DFT results

Compound, Case, Functional, Remark, Result
amorphous InGaZnO4 of low density (5.53 g/cm³), "O atom (bonded to 3 In and 1 Zn; 2.66 Å from the defect) at an O vacancy (charge 0; the missing O was bonded to 3 In; nearest metals In at 1.8 Å, In at 2.3 Å, In at 2.3 Å, Ga at 3.6 Å and Zn at 3.6 Å)", HSE06 on r2SCAN geometries, such values missed their lab check; a learned potential made the glass, quadrupole coupling C_Q of ¹⁷O 2.06 MHz
amorphous oxide of In and Zn in the atomic ratio 1:1, "O atom (bonded to 3 In and 1 Zn; 2.96 Å from the defect) at an O vacancy holding one H (charge -1; as H on metal; the missing O was bonded to 2 In and 1 Zn; nearest metals In at 1.9 Å, Zn at 2.1 Å, In at 2.2 Å, In at 3.2 Å and Zn at 3.6 Å)", r2SCAN, "such values missed their lab check; a learned potential made the glass; the structure isn't a minimum in HSE06; it may ionize in a larger cell; metals trap two of the electrons, and in HSE06 such forms are almost never as stable as charge +1", quadrupole coupling C_Q of ¹⁷O 1.83 MHz; field-gradient asymmetry η 0.83
amorphous InGaZnO_x (In/Ga/Zn molar ratio 2/2/1), "O atom (bonded to 2 In, 1 Ga and 1 Zn at 1.88 to 2.25 Å), defect-free, melt-quenched sample 2", r2SCAN with semicore states, such values missed their lab check; a learned potential made the glass, quadrupole coupling C_Q of ¹⁷O 1.59 MHz
amorphous InGaZnO_x (In/Ga/Zn molar ratio 2/1/2), "O atom (bonded to 2 In, 1 Ga and 1 Zn; 3.58 Å from the defect) at interstitial H (charge -1; as H on metal; nearest metals Ga at 1.7 Å, In at 1.9 Å, In at 3.0 Å, Ga at 3.0 Å and In at 3.2 Å)", LAK on r2SCAN geometries, such values missed their lab check; a learned potential made the glass; usually not the lowest form at this charge, quadrupole coupling C_Q of ¹⁷O -1.88 MHz